{"compound": "corundum-type diindium trioxide", "system": "Na substitutional on In, site fraction 1/16", "method": "DFT-r2SCAN", "ΔE_sub [eV]": 4.7}
{"compound": "θ-manganese mononitride", "system": "Mg substitutional on Mn, site fraction 1/16", "method": "PET-OMat-S (machine-learned potential)", "ΔE_sub [eV]": -1.2}
{"compound": "Cd3ZnSe2Te2", "space_group": "Pmm2", "system": "In substitutional on Cd (site 1 of 3), site fraction 1/12", "method": "DFT-r2SCAN", "ΔE_sub [eV]": 1.0}
{"compound": "SrMgHfPt2", "space_group": "I-4m2", "system": "Au substituting for Pt, 1 in 10", "method": "DFT-r2SCAN", "ΔE_sub [eV]": 1.1}